DFT results

Within r2SCAN, Ca2YMgS4 (P2/m) is found to have a resistivity times mean free path along worst axis of 32.1 ×10⁻¹⁶ Ω m². Ti2Pt2In (P42/mnm) was studied in r2SCAN, where its resistivity times mean free path along worst axis equals 28.5 ×10⁻¹⁶ Ω m². Within r2SCAN, TmRhGe (Pnma) is found to have a resistivity times mean free path along worst axis of 29.8 ×10⁻¹⁶ Ω m². Y2AgAl3 (Fmmm) was studied in r2SCAN, where its resistivity times mean free path along worst axis equals 19.3 ×10⁻¹⁶ Ω m². Within r2SCAN, Zr4Ru3Ir (Pmmm) is found to have a resistivity times mean free path along worst axis of 17.8 ×10⁻¹⁶ Ω m². Within r2SCAN, BaAuGe2 (Cmcm) is found to have a resistivity times mean free path along worst axis of 190 ×10⁻¹⁶ Ω m². Within r2SCAN, CaThH4 (P4/mmm) is found to have a resistivity times mean free path along worst axis of 27.6 ×10⁻¹⁶ Ω m². In6Ga5Sn (C2/m) was studied in r2SCAN, where its resistivity times mean free path along worst axis equals 12.4 ×10⁻¹⁶ Ω m². Ti8FeSi2 (Immm) was studied in r2SCAN, where its resistivity times mean free path along worst axis equals 42.2 ×10⁻¹⁶ Ω m². Cr2RhN (P-6m2) was studied in r2SCAN, where its resistivity times mean free path along worst axis equals 15.6 ×10⁻¹⁶ Ω m². Within r2SCAN, CaNi4Ir (Cmmm) is found to have a resistivity times mean free path along worst axis of 14.3 ×10⁻¹⁶ Ω m² and a spin polarisation of current of -12 %. NiPt2Sn4 (R-3m) was studied in r2SCAN, where its resistivity times mean free path along worst axis equals 23.6 ×10⁻¹⁶ Ω m².